- Al replacing Ru at the Σ7 (321) symmetric tilt boundary about [-111] in CsCl-type RuAl, areal concentration: one antisite defect in every 1.00 nm²: r²SCAN (remark: not checked against measurements) minimum segregation energy over all sites, relative to a substitutional site in bulk RuAl (negative if bound) -0.60 eV